| crystal | space group | case | method | remark | change in relaxed ideal work of fracture per O atom (energy at the new surface minus that in the bulk, negative if embrittling) [eV] | relative change in relaxed work of separation with respect to the pure crystal [%] | relaxed W$_{sep}$ (total for the two surfaces) [J/m2] |
|---|---|---|---|---|---|---|---|
| hexagonal GaN | P6$_3$mc, No. 186 | cleavage fracture along a (10$\bar{1}$0) sheet of O_i defects, wurtzite-type, 1 O per 4 planar primitive cells (1.51 at./nm²), electrically neutral cell, fracture through the 1.84 Å gap between atomic planes, Ga and N in the outermost layer of each face | PBEsol on rescaled r2SCAN geometries | not checked against measurements | -2.09 | -14.2 | 3.04 |
| hexagonal TaN | P$\bar{6}$m2, No. 187 | cleavage fracture along a (10$\bar{1}$0) sheet of O_i defects, WC structure type, 2.95 O/nm² = 1 per 4 primitive 2D cells, no net cell charge, interplanar spacing at the cut 1.70 Å, terminations N and Ta on the two faces | RPBE on rescaled r2SCAN geometries | not checked against measurements; may be of another magnetic state; the clean faces are a reconstruction, which may need heat to form | -2.42 | -38.5 | 1.792 |